First-principles data

Crystal & Space group & System & Functional & Remark & Result \\
\hline
β-gallium oxide & - & complex formed by a Ca-for-Ga substitution and a native Ga interstitial, charge +2, on the Ga site with 4 O at 1.84 to 1.87 Å and the Ga site with 6 O at 1.94 to 2.07 Å, atom: Ga with 4 O at 1.77 to 1.89 Å, part of the defect & r2SCAN meta-GGA & - & ground-state Bader charge of Ga 1.84 e \\
zinc-blende GaAs & F-43m & C on As's site next to S on As's site, charge 0, atom: Ga with 1 C at 2.02 Å, 2 As at 2.49 Å and 1 S at 2.69 Å, 2.0 Å from the defect & r2SCAN meta-GGA & - & ground-state Bader charge of Ga 0.87 e; Δq$_{Bader}$(Ga) relative to the pristine bulk 0.20 e \\
ordered Hf$_{0.5}$Zr$_{0.5}$O$_2$ & Pc, no. 7 & complex formed by a Ga-for-Hf substitution and an O vacancy, polar orthorhombic phase, Hf and Zr in alternate (001) planes, charge -3, on the O site with 2 Hf at 2.04 to 2.14 Å and 1 Zr at 2.17 Å, atom: Ga with 2 O at 1.99 to 2.05 Å, 1 Hf at 2.81 Å and 1 Zr at 2.90 Å, part of the defect & r2SCAN meta-GGA & - & ground-state Bader charge of Ga 0.32 e \\
interstitial Ga in a-SiCN:H with 21 at.% H & - & charge 0, mean over cells' lowest sites & r2SCAN meta-GGA & the glass is a bond-switching model; the guest binds to a flaw of the glass in some cells & net atomic charge of Ga from Bader analysis 0.70 e \\
amorphous InGaZnO4 with 6.9 OH per nm² & - & surface Ga atom (bonded to 3 O, and to N of the adsorbate; 0.9 Å below the adsorbate-free surface's top heavy atom) beside the adsorbed product of the step O-H* + O-W(NtBu)2(NMe2)* → (O)2W(NtBu)2* + HNMe2 (earlier: W(NtBu)2(NMe2)2 binds at O-H and loses NMe2 as HNMe2), coverage 0.86 per nm² & r²SCAN on r²SCAN+rVV10 geometries & one small patch, and a learned potential made the glass; the surface is metastable, as it has a lower form; the product may have lower forms & Bader charge on Ga in the ground state 1.79 e; Ga Bader charge (core-hole state, incl. hole charge) 2.14 e \\
GaN(10-10) (clean surface) & - & surface Ga atom (bonded to H and 3 N; 0.1 Å above the adsorbate-free surface's top heavy atom; one of 2 alike) beside reacted trisilylamine (split into H7NSi3 (on N) and 2 × H (on Ga)), coverage 1.01 per nm² & r²SCAN on r²SCAN+rVV10 geometries & other products may be lower & Bader charge on Ga in the ground state 1.46 e; Ga Bader charge (core-hole state, incl. hole charge) 1.77 e \\
pristine cobalt (0001) substrate & - & Ga atom (in C2H6Ga; bonded to 2 C, and to 3 Co of the surface) of the adsorbed product of the step GaMe3 → GaMe2* + Me*, coverage 1.19 per nm² & r²SCAN on r²SCAN+rVV10 geometries & the product may have lower forms & Bader charge on Ga in the ground state 0.82 e; Ga Bader charge (core-hole state, incl. hole charge) 0.74 e; adsorbate Bader electron gain in the core-hole state (overstates charge transfer) 0.99 \\
gallium phosphide & - & Rh-for-Ga substitution, charge +2, atom: Ga with 4 P at 2.35 to 2.42 Å, 3.8 Å from the defect & r2SCAN meta-GGA & - & ground-state Bader charge of Ga 0.78 e; Δq$_{Bader}$(Ga) relative to the pristine bulk -0.02 e \\
gallium antimonide & - & S-for-Sb substitution, charge +1, atom: Ga with 1 S at 2.54 Å and 3 Sb at 2.67 Å, 2.5 Å from the defect & r2SCAN meta-GGA & - & ground-state Bader charge of Ga 0.47 e; Δq$_{Bader}$(Ga) relative to the pristine bulk 0.16 e \\
rutile (titanium dioxide) & - & complex formed by a Ga-for-Ti substitution and a Mg-for-Ti substitution, charge -3, atom: Ga with 6 O at 1.93 to 2.00 Å, part of the defect & r2SCAN meta-GGA & - & ground-state Bader charge of Ga 2.02 e \\
TaN & P-62m & Ga on Ta's site, the lowest of the inequivalent sites & r2SCAN meta-GGA & - & q$_{Bader}$(Ga) 1.10 e; magnetic moment on the Ga atom 0 μ_B; defect relaxation volume -0.8 Å³; shortest gallium-nitrogen distance 2.00 Å \\
molybdenum phosphide & P-6m2, no. 187 & Ga-for-P substitution & r2SCAN meta-GGA & - & q$_{Bader}$(Ga) -0.11 e; magnetic moment on the Ga atom 0 μ_B; defect relaxation volume 2.9 Å³; shortest gallium-molybdenum distance 2.53 Å; shortest gallium-phosphorus distance 3.14 Å \\
zirconium diboride & P6/mmm, no. 191 & Ga-for-Zr substitution & r2SCAN meta-GGA & - & q$_{Bader}$(Ga) 0.94 e; magnetic moment on the Ga atom 0 μ_B; defect relaxation volume -2.9 Å³; shortest gallium-boron distance 2.55 Å; shortest gallium-zirconium distance 3.12 Å \\